ZnEt2 adsorbed on hydroxylated wurtzite ZnO(10-10), with 3.0 terminal OH, 3.0 bridging OH and 3.0 H2O per nm², associative (non-dissociative) adsorption at 0.75 nm⁻² by rev-vdW-DF2//r2SCAN+rVV10 (remark: not checked against measurements) => adsorption energy (negative if bound) -0.59 eV
Zr(NMe2)4 adsorbed on bare Ni(111), associative (non-dissociative) adsorption at 1.20 nm⁻² by r2SCAN+rVV10 (remark: this method missed its lab check) => adsorption energy (negative if bound) -3.14 eV
cyclo[CH2CH2CH2CH2CH2] adsorbed on Si-terminated C49-TiSi2(021) (axes a < c < b) by r2SCAN+rVV10//rev-vdW-DF2 (remark: the same calculation in rev-vdW-DF2 missed its lab check) => adsorption energy (negative if bound) -0.39 eV, formation energy (against CH4(g) and H2(g)) 3.54 eV
MoF₅ adsorbed on the Si-terminated (112) surface of tetragonal MoSi₂ by r2SCAN+rVV10//rev-vdW-DF2 (remark: the same calculation in rev-vdW-DF2 missed its lab check) => adsorption energy (negative if bound) -3.41 eV, formation energy (against Mo(s), HF(g) and H2(g)) -4.26 eV
NH₂ adsorbed on H-terminated Ge(100)-(2×1) with one H per dimer atom, associative (non-dissociative) adsorption at 0.78 nm⁻² by r2SCAN+rVV10 (remark: not checked against measurements; at best metastable, as a reacted form is lower in r2SCAN+rVV10; a bond of the surface opens) => adsorption energy (negative if bound) -1.28 eV
adsorbed O₃ on a bare α-Al₂O₃ (0001) surface, associative (non-dissociative) adsorption at 0.73 nm⁻² by RPBE-D3//r2SCAN+rVV10 => adsorption energy (negative if bound) -0.96 eV
tricarbonyl(1,3-cyclohexadiene)ruthenium adsorbed on bare Co(0001), associative (non-dissociative) adsorption at 1.19 nm⁻² by r2SCAN+rVV10 (remark: this method missed its lab check) => adsorption energy (negative if bound) -2.82 eV
HfCl4 adsorbed on graphite(0001), associative (non-dissociative) adsorption at 0.77 nm⁻² by RPA@PBEsol//r2SCAN+rVV10 (remark: not checked against measurements) => adsorption energy (negative if bound) -0.44 eV
NH₃ adsorbed on the Rh(211) surface by optB88-vdW//rev-vdW-DF2 (remark: the same calculation in rev-vdW-DF2 missed its lab check) => adsorption energy (negative if bound) -1.20 eV
SiH3(NMe2) adsorbed on AlN(0001), with NH2 on three in four of the top Al atoms and NH3 on the rest, associative (non-dissociative) adsorption at 1.00 nm⁻² by r2SCAN+rVV10 (remark: not checked against measurements; the slab has an unscreened polarization field) => adsorption energy (negative if bound) -0.52 eV
SiBr2Cl2 adsorbed on Si-terminated HfSi(210) (axes b < c < a) by r2SCAN+rVV10//rev-vdW-DF2 (remark: the same calculation in rev-vdW-DF2 missed its lab check) => adsorption energy (negative if bound) -0.84 eV, formation energy (against HCl(g), SiH4(g), HBr(g) and H2(g)) -4.06 eV
N2 adsorbed on bare Mo(110), coverage 0.89 per nm², intact by r2SCAN+rVV10 (remark: this method missed its lab check) => adsorption energy (negative if bound) -1.80 eV